{"compound": "zinc-blende ZnS", "space_group": "No. 216", "system": "vacancy–Ag complex (V_Zn–Ag_Zn), charge -1, atom: Ag with 4 S at 2.46 to 3.08 Å, part of the defect", "method": "r2SCAN ΔSCF", "remark": "such values missed their lab check, which had only other elements", "Ag 3d core-level shift with respect to Ag_Zn in the -1 charge state [eV]": 0.47, "initial-state term of ΔEB(Ag 3d) (reference: Ag on the Zn site, defect charge -1) [eV]": 0.36, "final-state component of the Ag 3d CLS (vs. Ag_Zn with q = -1) [eV]": 0.11}